With r²SCAN, we obtain for a regular Si-Si bond with added F near the interface of SiO2 on Si0.75Ge0.25(001) strained to Si (1.5 Å into the Si0.75Ge0.25 from interface 1) (remark: one site in one model; shallow levels aren't counted; the passivant doesn't stay bonded at the defect; the defect moves or rebonds away from this site; its depth differs with its charge) a lowest-energy charge state with the Fermi level at the Si0.75Ge0.25 valence band edge of 0.00 e and a most stable defect charge when the Fermi energy is at the bottom of the Si0.75Ge0.25 conduction band of -1 e.